Computed values

When a neutral native Ta interstitial (Ta_i) in TaNb4VC3 (space group P3m1, No. 156) (36-atom cell, from the pure elements) is calculated with MACE-MPA-0 (machine-learned potential) (remark: doubtful: a label or description may not fit the structure that was computed), the energy of formation is 7.19 eV.

When neutral antisite Ti on the Mo sublattice (Ti_Mo) in Ti4Mo (space group P-1, No. 2) (30-atom cell, Ti-rich) is calculated with PET-MAD-S 1.6 (machine-learned potential) (remark: doubtful: it relaxed to a cell whose proportions differ from the given one's by over 8%), the energy of formation is 0.21 eV.

We ran r2SCAN+D3(BJ)-ATM on a neutral Ti vacancy (next to 6 Mo, 6 Nb and 2 Ti) in Ti5Nb5Mo2 (space group C2/m) (36-atom cell, from the pure elements) and found that its energy of formation is 3.12 eV.

We ran DFT-HSE06 on a neutral Ag-on-Rb antisite in Rb2AgCoCl6 (space group Fm-3m) (40-atom cell, from the pure elements) (remark: doubtful: it includes the strain energy of another functional's geometry) and found that its energy of formation is 3.72 eV.

When a neutral La-on-Sc antisite (next to 12 Al, 3 La and 1 Sc) in LaSc3Al8 (space group P3m1) (36-atom cell, from the pure elements) is calculated with r2SCAN+D3(BJ)-ATM, the energy of formation is 0.01 eV.

When a neutral native Te interstitial (Te_i) in Sc3Te4 (space group Pbam, No. 55) (28-atom cell, Sc-rich) is calculated with DFT-r2SCAN, the energy of formation is 4.61 eV.

We ran SevenNet-0 (machine-learned potential) on neutral antisite Te on the Hg sublattice (Te_Hg) in CsNaHgTe2 (space group I-4m2, No. 119) (45-atom cell, from the pure elements) and found that its energy of formation is 0.24 eV.

When a neutral Se vacancy defect (Vac_Se) (site 3 of 3) in Ge2SSe (space group P3m1, No. 156) (48-atom cell, from the pure elements) is calculated with MACE-MPA-0 (machine-learned potential), the energy of formation is 1.39 eV.

When neutral antisite Zn on the Te sublattice (Zn_Te) (site 2 of 3) in HgZn5S3Te3 (space group P3m1, No. 156) (36-atom cell, from the pure elements) is calculated with DFT-PBEsol, the energy of formation is 3.17 eV.

When a neutral Pt vacancy defect (Vac_Pt) (next to 4 Ge, 2 Pd, 2 Pt and 2 Si) in Pd3Pt5Si2Ge6 (space group Pm, No. 6) (32-atom cell, from the pure elements) is calculated with DFT-r2SCAN, the energy of formation is 1.40 eV.

When a neutral Te vacancy defect (Vac_Te) in HfSbTe (space group C2/m, No. 12) (30-atom cell, from the pure elements) is calculated with DFT-r2SCAN, the energy of formation is 2.79 eV.

When neutral antisite Ni on the Cu sublattice (Ni_Cu) in Ru2Ni3CuAl6 (space group P4mm, No. 99) (48-atom cell, from the pure elements) is calculated with PET-OMat-S (machine-learned potential), the energy of formation is -0.80 eV.

When a neutral N vacancy defect (Vac_N) (next to 2 Y and 4 Zr) in YZr3N4 (space group Cmmm, No. 65) (32-atom cell, from the pure elements) is calculated with r2SCAN+SOC, the energy of formation is 4.08 eV.

We ran DFT-PBEsol on a neutral Pt interstitial in MgSc2Pt2 (space group P4/mbm) (30-atom cell, from the pure elements) and found that its energy of formation is 0.10 eV.

We ran DFT-PBEsol on a neutral Mn vacancy defect (Vac_Mn) (next to 3 Co, 3 Mn and 6 Nb) in Nb3Mn5Co3Al (space group P3m1, No. 156) (36-atom cell, from the pure elements) (remark: doubtful: the cells may be in different spin or electronic states, so their differences needn't come from the stated change) and found that its energy of formation is 2.75 eV.

When a neutral Si vacancy defect (Vac_Si) (site 4 of 9) in Sn7Si9 (space group Cm, No. 8) (48-atom cell, Si-rich) is calculated with DFT-PBEsol (remark: doubtful: a label or description may not fit the structure that was computed), the energy of formation is -0.42 eV.

We ran mBEEF on a neutral Zn vacancy in H2ZnSO5 (space group C2/c) (36-atom cell, from the pure elements) (remark: doubtful: it includes the strain energy of another functional's geometry) and found that its energy of formation is 7.22 eV.

We ran DFT-HSE06 on neutral antisite Sc on the Pd sublattice (Sc_Pd) (next to 8 Pd and 4 Sc) in LaScPd6 (space group P4/mmm, No. 123) (32-atom cell, from the pure elements) (remark: doubtful: it includes the strain energy of another functional's geometry) and found that its energy of formation is -0.68 eV.

We ran PET-MAD-S 1.6 (machine-learned potential) on a neutral Se vacancy defect (Vac_Se) (site 5 of 8) in ZrSn4S2Se8 (space group P1, No. 1) (30-atom cell, from the pure elements) (remark: doubtful: it includes the strain energy of another functional's geometry) and found that its energy of formation is 2.30 eV.

We ran DFT-HSE06 on a neutral Zr vacancy defect (Vac_Zr) (site 1 of 3) in HfZr3NbN5 (space group R3m, No. 160) (30-atom cell, from the pure elements) (remark: doubtful: it includes the strain energy of another functional's geometry) and found that its energy of formation is 2.24 eV.

We ran MACE-MPA-0 (machine-learned potential) on a neutral Ga vacancy in In6Ga (space group C2/m) (28-atom cell, In-rich) (remark: doubtful: it relaxed to a cell whose proportions differ from the given one's by over 8%) and found that its energy of formation is 0.26 eV.

We ran WC on a neutral S vacancy in Co3Sn2S2 (space group R-3m) (28-atom cell, from the pure elements) (remark: doubtful: it includes the strain energy of another functional's geometry) and found that its energy of formation is 3.07 eV.

We ran PET-OMAD-S (machine-learned potential) on a neutral Au vacancy defect (Vac_Au) (next to 8 Au, 3 Ti and 1 Zr) in ZrTiAu6 (space group C2/m, No. 12) (32-atom cell, from the pure elements) and found that its energy of formation is 1.26 eV.

When a neutral O vacancy defect (Vac_O) in KLaO2 (space group P6_3/mmc, No. 194) (32-atom cell, from the pure elements) is calculated with DFT-HSE06 (remark: doubtful: it includes the strain energy of another functional's geometry), the energy of formation is 6.57 eV.